PBEsol run on VCu₂NaS₄ (space group P4̄2m), ε_[110] = +2.4%, uniaxial (remark: doubtful) finished: hole eff. mass (directional harmonic avg.) = 0.806 mₑ
PBEsol run on Zn₃Pt₄Ag (space group I4/mmm) finished: lowest q = 0 optical phonon frequency ν_opt (minus sign if imaginary) = 75.15 cm-1, spectral reflectance at 589 nm = 54.82 %, refractive index at 589 nm = 2.621, extinction coefficient k at 589 nm = 3.177, refractive index at 193 nm = 1.752, extinction coefficient k at 193 nm = 1.718
r2SCAN+D3(BJ) run on ZrTeClI (space group R3m) finished: hole eff. mass (directional harmonic avg.) = 0.846 mₑ
CAM-B3LYP run on ordered Sr₀.₇₅Ca₀.₂₅ZrO₃ (space group P4̄2m) finished: computed minimum vertical band gap = 8.561 eV
Stillinger-Weber (force field) run on ordered HgSe₀.₅Te₀.₅ (space group C2) finished: energy relative to the I4̄2m ordering = -0.167 meV per atom
r2SCAN+D4 run on BiSeBr (space group P2₁/m) finished: computed band gap = 1.5 eV; vs expt.: BiSeBr (Pnma): optical gap 1.54 eV (light polarised E perpendicular to c)
HSE06 run on hexagonal Gd₂O₃ (space group P3̄m1) (remark: doubtful: the k-points may have missed a band edge, or a crossing of bands) finished: computed band gap = 5.5 eV; vs expt.: Gd2O3 (Ia-3): band gap 5.3 eV (approximate)
PBEsol+D3(BJ) run on SnLi₂MgS₄ (space group I4̄2m) finished: shear modulus (VRH average) = 14.91 GPa, isotropic Young's modulus in the Voigt–Reuss–Hill (VRH) scheme = 40.15 GPa, c11 = 59.37 GPa, c12 = 44.90 GPa, c13 = 35.88 GPa
HSE06+D3(BJ) run on ordered GeS₀.₂₅Se₁.₅Te₀.₂₅ (space group P3m1) finished: volume per atom = 22 Å^3/atom
HSE06 run on MgHgTe2 (space group Pmn21), +0.75% uniaxial strain along [010] finished: electron effective mass = 0.11 mₑ
r2SCAN+SOC run on Mn₂HfAs₂ (space group I4/mmm) finished: DOS within ~0.2 eV of EF = 0.750 states/eV per atom
PBEsol run on ordered Cs₂Mg₀.₅Cd₀.₅Si (space group C2/m) finished: ΔEf = 0.0 eV/atom